formula  method  minimum atom–atom distance between film and substrate [angstrom]  interfacial dipole energy [eV]
F-43m BeSe(110) on Fd-3m Ge(100), fit 3  r²SCAN+rVV10  2.27  0.00157